First-principles data

HSE06 hybrid DFT gives the point defect Ag_Al in rhombohedral AlF3 (remark: this charge state isn't settled) a nearest-neighbour Ag–F distance, charge state -1 of 2.04 Å, a silver displacement from the lattice site in the -1 charge state of 0.00 Å, a nearest-neighbour Ag–F distance, charge state -2 of 2.23 Å and a silver displacement from the lattice site in the -2 charge state of 0.02 Å.